Computed values

Task: estimate the HSE06 result for a $\mathrm{Cu_{Fe}}$ center in LaCrFeP$_{2}$ (space group I$\bar{4}$m2, #119) (1 in 5).
Answer: density of states within about 0.4 eV of the Fermi level 0.347 states/eV per atom, spin polarisation near the Fermi level 19.51 %, net spin moment of the cell 28.18 μB and largest spin moment on one atom 3.365 μB

Q: What does r2SCAN give for a $\mathrm{N_{C}}$ center (site 3 of 4) in Si$_{2}$C (space group Cm, #8) (8.33% N)?
A: The density of states within about 0.4 eV of the Fermi level is 0.135 states/eV per atom.